Mg<sub>4</sub>BaGeSb<sub>2</sub> [R3m]
functional: HSEsol
formation energy per atom: -0.60 eV atom⁻¹

InNaCs<sub>2</sub>H<sub>6</sub> [R-3m]
functional: DFT (r2SCAN)
calculated density: 3.79 g/cc
E<sub>compound</sub> − E<sub>competing</sub> phases: 10 meV atom⁻¹
cohesion energy: 2.09 eV atom⁻¹